First-principles data

## Ir8Rh, (100)-oriented slab, slab thickness ca. 8 Å, Miller indices {110} in the underlying cubic lattice, Ni substitution at the outermost Ir positions
HSE06 results
density of states within about 0.2 eV of the Fermi level: 0.599 states/eV per atom
spin polarisation near the Fermi level: 2.90 %
largest spin moment on one atom: 1.333 μB

## ordered RbNa0.5Li0.5Te [P-4m2, tetragonal], neutral missing Te atom, 24 atoms/cell
r2SCAN results
mean outward shift of the defect site's first shell of neighbours: -0.080 Å
largest shift of a host atom: 0.399 Å